Computed values

amorphous Ga-Zn oxide (Ga:Zn = 5:1), O atom (of a hydroxyl; neighbours Ga at 1.90 Å (which has 4 O), Zn at 1.97 Å (4 O); H at 1.032 Å; 1.03 Å from the defect) at interstitial H (charge +1; as a hydroxyl; nearest metals Ga at 2.3 Å, Zn at 2.3 Å, Ga at 2.7 Å, Ga at 3.0 Å and Ga at 3.6 Å) by r2SCAN with a full core hole (remark: such values missed their lab check; a learned potential made the glass) => O K-edge absorption onset shift relative to the same atom without the defect 0.96 eV, change in oxygen K-edge X-ray absorption centroid energy from that of the same atom without the defect 1.19 eV
amorphous In-Ga oxide (In:Ga = 2:1), O atom (of a hydroxyl; neighbours Ga at 1.99 Å (which has 5 O), Ga at 2.01 Å (6 O), In at 2.31 Å (6 O); H at 1.022 Å; 1.02 Å from the defect) at interstitial H (charge +1; as a hydroxyl; nearest metals Ga at 2.4 Å, Ga at 2.4 Å, Ga at 2.4 Å, In at 2.8 Å and In at 2.9 Å) by r2SCAN with a full core hole (remark: such values missed their lab check; a learned potential made the glass) => O K-edge absorption onset shift relative to the same atom without the defect 1.48 eV, change in oxygen K-edge X-ray absorption centroid energy from that of the same atom without the defect 1.05 eV
amorphous Ga-Zn-O with Ga:Zn = 2:1, O atom (neighbours Ga at 1.82 Å (which has 4 O), Ga at 1.94 Å (4 O), Ga at 1.95 Å (4 O); 1.69 Å from the defect) at an O vacancy (charge +2; the missing O was bonded to 2 Ga and 1 Zn; nearest metals Ga at 1.9 Å, Ga at 2.1 Å, Zn at 2.5 Å, Ga at 3.4 Å and Ga at 3.5 Å) by r2SCAN with half a core hole (remark: such values missed their lab check; a learned potential made the glass) => O K-edge absorption onset shift relative to the same atom without the defect 0.71 eV, change in oxygen K-edge X-ray absorption centroid energy from that of the same atom without the defect -0.69 eV
a-InGaZnO4 (cooling rate 270 K/ps), O atom (of a hydroxyl; neighbours Ga at 1.85 Å (which has 4 O), Zn at 2.00 Å (4 O); H at 0.974 Å; 0.97 Å from the defect) at interstitial H (charge +1; as a hydroxyl; nearest metals Ga at 2.4 Å, Zn at 2.5 Å, Ga at 3.2 Å, Ga at 3.3 Å and In at 3.4 Å) by r2SCAN with a full core hole (remark: such values missed their lab check; a learned potential made the glass) => O K-edge absorption onset shift relative to the same atom without the defect 2.63 eV, change in oxygen K-edge X-ray absorption centroid energy from that of the same atom without the defect 0.90 eV